Electrons in InSnSe3 in P-1 was studied in HSE06 + spin-orbit coupling, where its S (300 K, doping 1e+18 cm⁻³) equals 3 uV/K, its S (300 K, doping 1e+19 cm⁻³) equals 3 uV/K, its S (300 K, doping 1e+20 cm⁻³) equals 3 uV/K and its S (300 K, doping 1e+21 cm⁻³) equals -2 uV/K.